| Crystal | Case | Theory | Remark | ⁶⁷Zn quadrupolar coupling constant C_Q [MHz] |
|---|---|---|---|---|
| amorphous form of InGaZnO4 | Zn atom (bonded to 4 O; 2.54 Å from the defect) at an O vacancy holding two H (charge 0; as two H on metals; the missing O was bonded to 1 Ga and 3 Zn; nearest metals Zn at 1.7 Å, Zn at 1.9 Å, Zn at 2.5 Å, Ga at 3.1 Å and In at 3.4 Å) | HSE06 on r2SCAN geometries | such values missed their lab check; a learned potential made the glass | 25.5 |